Computed values

| Compound | Space group | System | Theory | Remark | Smallest-magnitude principal value of the ²⁵Mg hyperfine tensor [MHz] | Principal value of A(²⁵Mg) with the second-largest magnitude [MHz] | Largest-magnitude ²⁵Mg A-tensor eigenvalue [MHz] |
|---|---|---|---|---|---|---|---|
| cubic magnesium oxide (MgO) | Fm-3m, #225 | defect pair of a Ti atom occupying a Mg lattice site and a Na atom occupying a Mg lattice site, charge 0, spin 1/2, about Cs symmetry, nucleus: Mg with 6 O at 2.08 to 2.13 Å, 2.98 Å from the atom with the most spin, mean of 2 alike | HSE06 | the isotropic part lacks core polarization | -0.29 | -0.29 | -0.78 |